PBEsol run on La4NP2Sb (Cmcm) finished: formation energy = -1.4 eV per atom
r2SCAN+D3(BJ) run on ZrSn2Se6 (R-3), sheet, 1 layer finished: formation energy = -0.7 eV per atom
PBEsol run on hafnium titanium palladium antimonide (Hf2Ti4PdSb) (Pm) finished: formation energy = -0.4 eV per atom
r2SCAN run on Sc2PtRh7In6 (Pm) finished: formation energy = -0.7 eV per atom
HSE06 run on Mo3Ge2Si4 (I4/mmm) finished: formation energy = -0.4 eV per atom
r2SCAN+D3(BJ) run on Ca-Au-Bi compound Ca4Au3Bi (R-3m) (remark: doubtful: it includes the strain energy of another functional's geometry) finished: formation energy = -0.9 eV per atom
r2SCAN run on Al3Ti6C2N (P6_322) finished: formation energy = -1.0 eV per atom
HSE06 run on magnesium mercury lead phosphide (MgHgPb2P4) (I-4) finished: formation energy = 0.0 eV per atom
WC run on ullmannite-type BiIrTe (remark: doubtful: it includes the strain energy of another functional's geometry) finished: formation energy = -0.2 eV per atom
HSE06 run on titanium niobium selenide (TiNbSe4) (C2/m) (remark: doubtful: it includes the strain energy of another functional's geometry) finished: formation energy = -0.8 eV per atom
r2SCAN+SOC run on Ca-Rh compound Ca2Rh (I4/mcm) (remark: doubtful: it includes the strain energy of another functional's geometry) finished: formation energy = -0.3 eV per atom
HSE06+D3(BJ) run on Be2H3BO5 (P1) (remark: doubtful: it includes the strain energy of another functional's geometry) finished: formation energy = -2.1 eV per atom
r2SCAN run on Y-Fe compound Y5Fe2 (C2/c) finished: formation energy = 0.2 eV per atom
r2SCAN run on U-Pb compound UPb2 (Cmmm) (remark: doubtful: it includes the strain energy of another functional's geometry) finished: formation energy = -0.1 eV per atom
AM05 run on FeIn3 (P42/mnm) finished: formation energy = 0.0 eV per atom
LDA run on strontium iridium sulfide (Sr4IrS6) (R-3c) (remark: doubtful: it includes the strain energy of another functional's geometry) finished: formation energy = -1.9 eV per atom
PET-OMAD-S (machine-learned potential) run on V-Mo compound V4Mo3 (R-3m) finished: formation energy = -0.1 eV per atom
SCAN run on SnGe2Se2Te (Cmc21) (remark: doubtful: it includes the strain energy of another functional's geometry) finished: formation energy = -0.2 eV per atom
PBEsol+D3(BJ) run on Ba4Sr4SiGe3 (P-43m) (remark: doubtful: it includes the strain energy of another functional's geometry) finished: formation energy = -0.5 eV per atom
PBEsol run on Ni2Pd4Si5Ge3 (Cm) finished: formation energy = -0.4 eV per atom
PBEsol run on CrNi4 (I4/m) finished: formation energy = 0.0 eV per atom
WC run on Cd2Zn2S3Te (R3m) (remark: doubtful: it includes the strain energy of another functional's geometry) finished: formation energy = -0.5 eV per atom
AM05 run on Sc2Co3Ge (P63/mmc) finished: formation energy = -0.6 eV per atom
PET-OMat-S (machine-learned potential) run on SnHf4C2Se (P-6m2) finished: formation energy = -1.0 eV per atom